Simulation summary

aqueous species Co(CH$_{2}$N$_{5}$)(H$_{2}$O)$_{5}$²⁺, octahedral, quintet, ligand bound by 1 ring N; ligand, in any protonation state: 5-aminotetrazolate
functional: B3LYP-D4/C-PCM with 12 explicit outer waters
remark: a ligand is largely a radical, so the oxidation state is only formal
Co–N(ligand ring) bond length (mean): 2.212 Å
average Co–O$_{w}$ bond distance: 2.130 Å
number of H-bonds donated by the solute to the outer waters: 10
number of hydrogen bonds donated to the solute by outer-shell water molecules: 3